Within PBEsol ΔSCF on r2SCAN+rVV10 geometries, a Si atom (bonded to 2 H and 2 I, and to O of the surface) of intact adsorbed SiH2I2 on Ru(0001) surface with a 1/4 ML p(2×2) oxygen adlayer in hcp hollow sites (adsorption density 0.99 nm⁻²) (remark: not checked against measurements; at best metastable, as a reacted form is lower) is found to have a core-level Si 2p3/2 binding-energy shift (relative to Si bonded to 2 H and 2 I in gaseous SiH2I2, after adding the adsorbate-free surface's work function) of -2.15 eV.
Within r2SCAN ΔSCF on r2SCAN+rVV10 geometries, a Si atom (in H7NSi3; bonded to 2 H and N, and to 2 W of the surface; Si-N 1.83 Å, Si-surface W 2.51 to 2.70 Å) of reacted trisilylamine (split into H8NSi3 (on W) and H (on W)) on bare W(110) (coverage 0.88 per nm²) (remark: not checked against measurements; other products may be lower) is found to have a core-level Si 2p3/2 binding-energy shift (relative to Si bonded to 3 H and N in gaseous SiH3(NSi2H6), after adding the adsorbate-free surface's work function) of -2.14 eV, an initial-state part of the Si 2p3/2 shift (relative to Si bonded to 3 H and N in gaseous SiH3(NSi2H6), after adding the adsorbate-free surface's work function) of 1.04 eV and a final-state (screening) part of the Si 2p3/2 shift (relative to Si bonded to 3 H and N in gaseous SiH3(NSi2H6), after adding the adsorbate-free surface's work function) of -3.18 eV.
A Si atom (in C3H9Si; bonded to 3 C, and to O of the surface) of reacted SiMe3Cl (split into C3H9Si (on O) and Cl (on Mg)) on bare MgO(100) surface (adsorption density 0.71 nm⁻²) was studied in PBEsol ΔSCF on r2SCAN+rVV10 geometries (remark: not checked against measurements; other products may be lower), where its core-level Si 2p3/2 binding-energy shift (relative to Si bonded to 3 C and Cl in gaseous SiMe3Cl) equals -1.38 eV.
A Si atom (bonded to N and 3 C; one of 2 alike) of intact adsorbed SiMe3(NHSiMe3) on bare a-InGaZnO4 surface (adsorption density 0.86 nm⁻²) was studied in HSE06 ΔSCF on r2SCAN+rVV10 geometries (remark: not checked against measurements; one small patch, and a learned potential made the glass; a bond of the surface opens), where its core-level Si 2p3/2 binding-energy shift (relative to Si bonded to N and 3 C in gaseous SiMe3(NHSiMe3)) equals 0.84 eV.